{"compound": "monoclinic zirconium(IV) oxide", "space_group": "P21/c, No. 14", "system": "Fe in an interstitial position", "method": "r2SCAN with HSE06 band edges", "remark": "further charges may be stable", "(+3/+4) level relative to the valence band maximum [eV]": 0.73}
{"compound": "monoclinic Na3BP2", "space_group": "P21/c, No. 14", "system": "B interstitial, optimal growth conditions for forming the defect", "method": "r2SCAN with HSE06 band edges", "remark": "further charges may be stable", "formation energy E_f of the defect with charge -3 for a Fermi level at the top of the valence band [eV]": 8.69}
{"compound": "hexagonal SrAgP (strontium silver phosphide)", "space_group": "P63/mmc, No. 194", "method": "GW (G₀W₀@r2SCAN)", "theoretical Eg [eV]": 0.95}
{"compound": "F-43m GaP(100) on F-43m CuCl(100), fit 2", "method": "r2SCAN+rVV10", "remark": "not checked against measurements", "conduction band offset ΔEc (positive if lower in CuCl) [eV]": -0.16}
{"compound": "trigonal cobaltic fluoride", "space_group": "P3121, No. 152", "method": "r2SCAN+U", "mean Bader effective charge QB of Co [e]": 2.05, "mean Bader effective charge QB of F [e]": -0.68}
{"compound": "monoclinic calcium metavanadate", "space_group": "C2/m, No. 12", "system": "Ca interstitial", "method": "r2SCAN with HSE06 band edges", "remark": "further charges may be stable", "(+1/+2) level relative to the valence band maximum [eV]": 3.30, "(+1/+2) level's depth below the conduction band minimum [eV]": 1.20}
{"compound": "kurgantaite (SrCaB5O9Cl·H2O)", "system": "at T = 300 K", "method": "r2SCAN", "heat-capacity-weighted anharmonic phonon linewidth as a percentage of frequency": 2.9}
{"compound": "PtAu", "space_group": "R-3m", "method": "r2SCAN", "EFG tensor eigenvalue Vzz for Pt [×10²¹ V/m²]": -7.69, "asymmetry parameter of the electric field gradient at Pt": 0.00, "EFG tensor eigenvalue Vzz for Au [×10²¹ V/m²]": -2.97, "asymmetry parameter of the electric field gradient at Au": 0.00, "absolute value of eQV_zz/h at the gold nucleus [MHz]": 39.3, "highest pure quadrupole resonance frequency of gold [MHz]": 19.6}
{"compound": "orthorhombic K2TlBr3 (potassium thallium bromide)", "space_group": "Immm, No. 71", "method": "r2SCAN+rVV10", "√⟨u_a²⟩ of K at 298 K [angstrom]": 0.171, "rms displacement u_rms of K along [010] at T = 298 K [angstrom]": 0.175, "u_rms of K along c at 298 K [angstrom]": 0.173, "√⟨u_a²⟩ of Tl at 298 K [angstrom]": 0.187, "rms displacement u_rms of Tl along [010] at T = 298 K [angstrom]": 0.174, "u_rms of Tl along c at 298 K [angstrom]": 0.179}
{"compound": "Ba3MgIrO6", "space_group": "R-3c", "method": "r2SCAN shifted to the HSE06 gap", "direct absorption coefficient at 589 nm [per μm]": 15}
{"compound": "tetragonal V-Co-Pt compound VCoPt2", "space_group": "P4/mmm, No. 123", "method": "r2SCAN with spin–orbit coupling", "magnetic anisotropy ΔE [meV per magnetic atom]": -0.30}
{"compound": "Ni2W(CN)8", "space_group": "I4/mcm", "method": "r2SCAN", "polaronic electron mass [mₑ]": 3.1, "hole polaron effective mass [mₑ]": 1.9}
{"compound": "trigonal Ba3Mg2Cu2P4 (barium magnesium copper phosphide)", "space_group": "P-3m1, No. 164", "method": "GW (G₀W₀@HSE06)", "theoretical Eg^dir [eV]": 1.56, "bandgap calculated with spin–orbit coupling (SOC) [eV]": 0.99, "theoretical minimum direct band gap with spin-orbit coupling [eV]": 1.54}
{"compound": "Tl2Hg2NiCl8", "space_group": "C2/m", "method": "r2SCAN+U+rVV10", "magnitude of the Ni spin magnetic moment with spin-orbit coupling [Bohr magnetons]": 1.68}
{"compound": "orthorhombic Ti3MnB4 (titanium manganese boride)", "space_group": "Pmmm, No. 47", "method": "r2SCAN with spin–orbit coupling", "magnetocrystalline anisotropy constant [MJ/m³]": 0.064, "magnetic anisotropy ΔE [meV per magnetic atom]": 0.031}
{"compound": "triclinic BaY2Si2O7F2", "space_group": "P-1, No. 2", "system": "La substitutional on Ba", "method": "r2SCAN with HSE06 band edges", "zero-phonon energy for hole capture at a centre of charge 0 [eV]": 5.55, "lattice relaxation energy for hole capture by the 0 charge state [eV]": 1.29, "⟨ħω⟩ (h⁺ capture, initial q = 0) [meV]": 54, "emission peak energy for radiative hole capture in charge state 0 [eV]": 4.26, "photoluminescence linewidth at 300 K for recombination of a valence-band hole with the defect in charge state 0 [eV]": 0.71}
{"compound": "TiP-type hafnium monophosphide", "system": "n-type conduction", "method": "r2SCAN with spin–orbit coupling", "remark": "The undoped crystal's own electrons and holes change the coefficient by 10 μV/K or more up to 10²¹ per cm³ at 300 K, up to 10²¹ at 600 K and up to 10²¹ at 900 K, and the second set's often at heavier doping and lower temperature too. Those values hang on the overlap, and on giving electrons and holes the same relaxation time. r2SCAN can close a real gap", "maximum S²σ/τ at 300 K [×10¹⁰ W/(m K² s)]": 4.6}
{"compound": "tetragonal Ba4Bi2O (barium bismuth oxide)", "space_group": "I4mm, No. 107", "system": "Ba interstitial, optimal growth conditions for forming the defect", "method": "r2SCAN+rVV10 with HSE06 band edges", "remark": "further charges may be stable", "formation energy E_f of the defect with charge +2 for a Fermi level at the top of the valence band [eV]": -0.66}
{"compound": "rhombohedral Mg-Pt-Cu compound Mg4Pt2Cu", "space_group": "R-3m, No. 166", "method": "r2SCAN", "EFG tensor eigenvalue Vzz for Pt [×10²¹ V/m²]": 2.02, "asymmetry parameter of the electric field gradient at Pt": 0.00}
{"compound": "orthorhombic Y3Ir2Ge2 (yttrium iridium germanide)", "space_group": "Pbcm, No. 57", "system": "Ir-193 Mossbauer data", "method": "r2SCAN", "quadrupolar splitting for Ir [mm/s]": 4.51, "EFG tensor eigenvalue Vzz for Ir [×10²¹ V/m²]": 29.1, "asymmetry parameter of the electric field gradient at Ir": 0.18}
{"compound": "orthorhombic tricopper silicide", "space_group": "Pmmn, No. 59", "method": "r2SCAN", "spectral width of the indefinite-permittivity range [eV]": 0.00}
{"compound": "monoclinic Ba2BiSbO6", "system": "Bi-on-Ba antisite, optimal growth conditions for forming the defect", "method": "r2SCAN with HSE06 band edges", "remark": "further charges may be stable", "formation energy for EF in the middle of the band gap [eV]": 1.01}
{"compound": "α-LiSiON", "method": "r2SCAN", "remark": "signs depend on the cell's orientation", "r33^el [pm/V]": -0.08, "r13^el [pm/V]": -0.11, "r51^el [pm/V]": -0.11}
{"compound": "monoclinic Sr5AuP (strontium gold phosphide)", "space_group": "P21/m, No. 11", "method": "r2SCAN", "EFG tensor eigenvalue Vzz for Au [×10²¹ V/m²]": -16.6, "asymmetry parameter of the electric field gradient at Au": 0.34, "absolute value of eQV_zz/h at the gold nucleus [MHz]": 220, "highest pure quadrupole resonance frequency of gold [MHz]": 112}